Computed values

- Ac2Hg3O6 (space group C2/m): r2SCAN distance to the next valence band 0.02 eV
- LaTiVO$_{6}$ (space group P3): r2SCAN distance to the next valence band 0.12 eV
- Ba$_{2}$UO$_{2}$(PO$_{4}$)$_{2}$ (space group C2/m): r2SCAN distance to the next valence band 0.07 eV
- indium(III) bromide (space group R-3): r2SCAN+rVV10 distance to the next valence band 0.00 eV
- GaSiTe (space group R-3m): r2SCAN+rVV10 distance to the next valence band 0.72 eV
- Rb$_{3}$SmDy$_{2}$Se$_{6}$ (space group C2/m): r2SCAN+rVV10 distance to the next valence band 0.00 eV
- BaSr3N2H2 (space group Cm): r2SCAN distance to the next valence band 0.01 eV
- Pr3Si2O7Cl3 (space group P21): r2SCAN distance to the next valence band 0.00 eV
- C$_{14}$H$_{14}$CdO$_{8}$ (space group P-1): r2SCAN+rVV10 distance to the next valence band 0.02 eV
- BaPbTeO6 (space group P312): r2SCAN distance to the next valence band 0.00 eV
- C$_{26}$H$_{32}$F$_{2}$S$_{2}$ (space group P-1): r2SCAN+rVV10 distance to the next valence band 0.61 eV
- C$_{11}$H$_{8}$N$_{2}$S (space group P2$_{1}$): r2SCAN+rVV10 distance to the next valence band 0.02 eV
- SrAl$_{2}$As$_{2}$O$_{7}$ (space group R32): r2SCAN distance to the next valence band 0.00 eV
- Mo3S7Cl4 (space group P21/c): r2SCAN+rVV10 distance to the next valence band 0.00 eV
- PrWN3 (space group R3c): r2SCAN distance to the next valence band 0.62 eV
- AgCdGaF6 (space group P-31c): r2SCAN distance to the next valence band 0.00 eV